{"formula": "a-InGaZnO4 (low density, 5.24 g/cc)", "case": "In atom (bonded to 5 O at 2.06 to 2.24 Å), defect-free, quenched sample 7", "xc": "LAK on r2SCAN geometries", "remark": "such values missed their lab check, which had only other elements; a learned potential made the glass", "¹¹⁵In NQCC (C_Q) [MHz]": 236}